* intermetallic Y₂ScPd₅Al₂ [No. 127]: r2SCAN meta-GGA width of the photon-energy range with hyperbolic dispersion 0.00 eV, mean ε2 over 800–2500 nm (interband only, no Drude term) 27
* cesium potassium technetium oxide (CsKTcO₄) [No. 11]: r2SCAN meta-GGA absolute value of eQV_zz/h at the potassium nucleus 1.33 MHz, highest pure quadrupole resonance frequency of potassium 0.686 MHz, EFG V_zz (Tc) 12.0 ×10²¹ V/m², electric field gradient asymmetry η at the technetium nucleus 0.19, absolute value of eQV_zz/h at the technetium nucleus 37.6 MHz, highest pure quadrupole resonance frequency of technetium 6.24 MHz
* lithium strontium niobium oxide (Li₆Sr₃Nb₂O₁₁) [No. 51]: r2SCAN meta-GGA band gap pressure coefficient 5.4 meV/GPa, calculated volume deformation potential of the band gap a_V -0.55 eV, calculated direct-gap volume deformation potential a_V -1.24 eV, bulk modulus of elasticity 102 GPa
* HfTaSi₂As₂ [No. 99]: r2SCAN meta-GGA Re ε_r at 633 nm wavelength 14, dielectric loss factor ε″ at 633 nm wavelength 13
* copper zinc molybdenum oxide (CuZnMo₂O₈) [No. 1]: r2SCAN meta-GGA C45 1.1 GPa, C46 -0.1 GPa, C56 1.3 GPa
* LaRu3Si2 [P6/mmm]: r2SCAN meta-GGA shear modulus μ 109 GPa, elastic modulus 273 GPa, Poisson's ratio ν 0.25, ρ_calc 8.27 g/cc, bulk modulus of elasticity 183 GPa, universal anisotropy 0.06
* magnesium iron boride (MgFe₂B₄) [No. 71]: r2SCAN meta-GGA (remark: metallic, and in good metals electrons carry most of the heat) K/G 1.15, compressional wave velocity 9.22 km/s, speed of sound (transverse waves) 5.85 km/s, average speed of sound 6.43 km/s, θ_Debye 939 K, minimum lattice contribution to the thermal conductivity 2.8 W/m·K
* intermetallic Ir₃Zn₂ [No. 166]: r2SCAN meta-GGA shear modulus μ 109 GPa, elastic modulus 287 GPa, Poisson's ratio ν 0.31, ρ_calc 16.9 g/cc, bulk modulus of elasticity 256 GPa, universal anisotropy 0.96
* lanthanum platinum aluminum silicide (La₂Pt₄AlSi₃) [No. 115]: r2SCAN meta-GGA (remark: metallic, and in good metals electrons carry most of the heat) K/G 2.98, compressional wave velocity 4.52 km/s, speed of sound (transverse waves) 2.18 km/s, average speed of sound 2.45 km/s, θ_Debye 275 K, minimum lattice contribution to the thermal conductivity 0.70 W/m·K
* lanthanum tantalum iridium germanide (La₂TaIr₄Ge₃) [No. 115]: r2SCAN meta-GGA 5d orbital population per Ir atom (occupied states) 8.0, mean energy of the filled iridium 5d states measured from the Fermi level -3.20 eV, 4s orbital population per Ge atom (occupied states) 1.4, mean energy of the filled germanium 4s states measured from the Fermi level -9.60 eV, 4p orbital population per Ge atom (occupied states) 2.9, mean energy of the filled germanium 4p states measured from the Fermi level -3.99 eV
* intermetallic Y₂ScNi [No. 62]: r2SCAN meta-GGA unscreened Drude plasma energy 1.77 eV, smallest principal Drude plasma energy ħω_p 1.54 eV, first (lowest) plasmon energy 12.35 eV, solar absorptance of an opaque sample 44 %, visible light transmittance of a 10 nm film 26 %, width of the photon-energy range with hyperbolic dispersion 0.00 eV
* intermetallic Nb₆VMo₅ [No. 71]: r2SCAN meta-GGA shortest Nb–Mo bond length 2.76 Å, shortest Nb–V bond length 2.79 Å